Computed values

## Bi₂OSe₂ (#36), T = 300 K
r2SCAN+rVV10 results
lattice contribution to the thermal conductivity along a within one grain of size 100 nm: 1.2 W/m·K
phonon thermal conductivity in the b direction inside one 100 nm grain: 0.55 W/m·K
κ_L ∥ c (within one 100 nm grain): 0.53 W/m·K

## Li2PO2N (Cmc21), at 600 K
DFT (r2SCAN) results
lattice contribution to the thermal conductivity along a within one grain of size 100 nm: 5.0 W/m·K
phonon thermal conductivity in the b direction inside one 100 nm grain: 6.0 W/m·K
κ_L ∥ c (within one 100 nm grain): 8.5 W/m·K

## Mg₂InSbN₄ (#31), T = 300 K
DFT (r2SCAN) results
lattice contribution to the thermal conductivity along a within one grain of size 100 nm: 22 W/m·K
phonon thermal conductivity in the b direction inside one 100 nm grain: 8.8 W/m·K
κ_L ∥ c (within one 100 nm grain): 14 W/m·K

## CrVMo₂O₆ (#146), T = 300 K
r2SCAN+U results
lattice contribution to the thermal conductivity along a within one grain of size 100 nm: 12 W/m·K
phonon thermal conductivity in the b direction inside one 100 nm grain: 12 W/m·K
κ_L ∥ c (within one 100 nm grain): 14 W/m·K

## CsHoCoSe₃ (#63), T = 600 K
r2SCAN+rVV10 results
lattice contribution to the thermal conductivity along a within one grain of size 100 nm: 1.2 W/m·K
phonon thermal conductivity in the b direction inside one 100 nm grain: 0.31 W/m·K
κ_L ∥ c (within one 100 nm grain): 0.62 W/m·K

## Al2O3 (C2/m), at 300 K
DFT (r2SCAN) results
lattice contribution to the thermal conductivity along a within one grain of size 100 nm: 14 W/m·K
phonon thermal conductivity in the b direction inside one 100 nm grain: 18 W/m·K
κ_L ∥ c (within one 100 nm grain): 8.8 W/m·K

## Ca₂Zn₂P₃ (#12), T = 300 K
DFT (r2SCAN) results
lattice contribution to the thermal conductivity along a within one grain of size 100 nm: 1.7 W/m·K
phonon thermal conductivity in the b direction inside one 100 nm grain: 3.3 W/m·K
κ_L ∥ c (within one 100 nm grain): 1.9 W/m·K

## RbAu(IO3)4 (C2), at 600 K
DFT (r2SCAN) results
lattice contribution to the thermal conductivity along a within one grain of size 100 nm: 0.74 W/m·K
phonon thermal conductivity in the b direction inside one 100 nm grain: 0.38 W/m·K
κ_L ∥ c (within one 100 nm grain): 0.80 W/m·K